{"compound": "a-In–Ga–Zn–O with cation ratio In:Ga:Zn = 1:3:2", "system": "O atom (bonded to 2 Ga and 1 Zn; 2.24 Å from the defect) at interstitial H (charge -1; as a hydroxyl; nearest metals Ga at 2.4 Å, Ga at 2.7 Å, Ga at 2.7 Å, In at 2.7 Å and In at 2.8 Å)", "method": "LAK on r2SCAN geometries", "remark": "such values missed their lab check; a learned potential made the glass; metals trap two of the electrons, and in HSE06 such forms are almost never as stable as charge +1", "quadrupole coupling C_Q of ¹⁷O [MHz]": 4.06}
{"compound": "a-In–Ga–Zn–O with cation ratio In:Ga:Zn = 2:1:3", "system": "O atom (bonded to 1 In and 3 Zn; 3.67 Å from the defect) at an O vacancy holding two H (charge 0; as two H on metals; the missing O was bonded to 4 In; nearest metals In at 2.2 Å, In at 2.3 Å, In at 2.4 Å, In at 2.8 Å and Zn at 3.0 Å)", "method": "LAK on r2SCAN geometries", "remark": "such values missed their lab check; a learned potential made the glass", "quadrupole coupling C_Q of ¹⁷O [MHz]": -2.62}
{"compound": "amorphous InZnO_x (In/Zn = 5/1)", "system": "O atom (bonded to 1 In and 2 Zn at 1.87 to 2.03 Å), pristine structure from quench run 6", "method": "r2SCAN with semicore states", "remark": "such values missed their lab check; a learned potential made the glass", "quadrupole coupling C_Q of ¹⁷O [MHz]": 4.11}
{"compound": "amorphous InZnO_x (In/Zn = 1/1)", "system": "O atom (bonded to 2 In and 2 Zn; 2.97 Å from the defect) at an O vacancy holding one H (charge +1; as H on metal; the missing O was bonded to 2 In and 2 Zn; nearest metals Zn at 1.9 Å, In at 2.1 Å, In at 2.2 Å, Zn at 2.3 Å and Zn at 3.0 Å)", "method": "LAK on r2SCAN geometries", "remark": "such values missed their lab check; a learned potential made the glass", "quadrupole coupling C_Q of ¹⁷O [MHz]": -1.57}
{"compound": "amorphous In-Ga oxide (In:Ga = 1:2)", "system": "O atom (bonded to 1 In and 2 Ga at 1.82 to 2.19 Å), defect-free, quenched sample 7", "method": "r2SCAN with semicore states", "remark": "such values missed their lab check; a learned potential made the glass", "quadrupole coupling C_Q of ¹⁷O [MHz]": 5.01}
{"compound": "a-In–Ga–Zn–O with cation ratio In:Ga:Zn = 1:2:1", "system": "O atom (bonded to 1 In and 2 Ga; 2.70 Å from the defect) at an O vacancy holding two H (charge 0; as two H on metals; the missing O was bonded to 2 Ga and 1 Zn; nearest metals Zn at 1.7 Å, Ga at 1.9 Å, Ga at 2.1 Å, Ga at 3.1 Å and Zn at 3.3 Å)", "method": "LAK on r2SCAN geometries", "remark": "such values missed their lab check; a learned potential made the glass", "quadrupole coupling C_Q of ¹⁷O [MHz]": 5.31}
{"compound": "a-In–Ga–Zn–O with cation ratio In:Ga:Zn = 1:3:6", "system": "O atom (bonded to 4 Zn; to 1 Ga and 3 Zn without the defect; 2.44 Å from the defect) at an O vacancy (charge +2; the missing O was bonded to 1 Ga and 2 Zn; nearest metals Zn at 1.8 Å, Ga at 2.4 Å, Zn at 2.5 Å, Zn at 2.7 Å and Ga at 2.8 Å)", "method": "HSE06 on r2SCAN geometries", "remark": "such values missed their lab check; a learned potential made the glass; includes a lasting rearrangement of the glass", "quadrupole coupling C_Q of ¹⁷O [MHz]": 2.94}
{"compound": "amorphous InGaO_x (In/Ga = 1/5)", "system": "O atom (bonded to 1 In and 2 Ga at 1.81 to 2.11 Å), pristine structure from quench run 3", "method": "r2SCAN with semicore states", "remark": "such values missed their lab check; a learned potential made the glass", "quadrupole coupling C_Q of ¹⁷O [MHz]": 5.03}